First-principles data

Calculations on Magnéli phase V<sub>8</sub>O<sub>15</sub> with r2SCAN yield a calculated energy band gap of 0.00 eV. With r2SCAN, we obtain for rhombohedral Rh<sub>3</sub>Ti<sub>4</sub> [#148] a shear modulus μ of 36 GPa and an elastic modulus (E) of 102 GPa. Calculations on tetragonal BeMgTe<sub>2</sub> [#122] with r2SCAN yield a bulk modulus B<sub>0</sub> of 47 GPa. Calculations on hexagonal SnHfSc (10-12) [#194] with r2SCAN yield a work function Φ of 3.73 eV. With r²SCAN+rVV10, we obtain for monoclinic GaCuLaSrO<sub>5</sub> [#9] a magnetic moment per atom of 0.00 μB per atom. Calculations on Li2BiNi3O8 [R-3] with r²SCAN+U (remark: without scattering by spins) yield a κ<sub>ph</sub>,a (300 K, r2SCAN+U BTE) of 9.94 W m-1 K-1, a lattice thermal conductivity along the b axis at room temperature (BTE, r2SCAN+U) of 9.94 W m-1 K-1, a r²SCAN+U Boltzmann transport lattice thermal conductivity κ<sub>lat</sub> along [001] at room temperature of 11.10 W m-1 K-1, a largest principal value of the r2SCAN+U BTE lattice thermal conductivity tensor at room temperature of 11.10 W m-1 K-1 and an average κ<sub>L</sub> at room temperature without isotope scattering (r2SCAN+U, phonon BTE) of 10.42 W m-1 K-1. With Boltzmann equation in r²SCAN, we obtain for RuP4 [P21/c] a max-to-min anisotropy ratio of the phonon thermal conductivity at room temperature from r²SCAN BTE calculations of 1.35, a smallest eigenvalue of the κ<sub>L</sub> tensor at room temperature (r2SCAN-BTE) of 21.52 W m-1 K-1, a mean relative phonon linewidth at room temperature (r2SCAN) of 0.3 % and a r2SCAN BTE lattice thermal conductivity at room temperature, averaged over x, y and z of 25.92 W m-1 K-1. Calculations on orthorhombic Al<sub>2</sub>MgGeN<sub>4</sub> [#31] with r2SCAN yield a magnetic moment per atom of 0.00 μB per atom.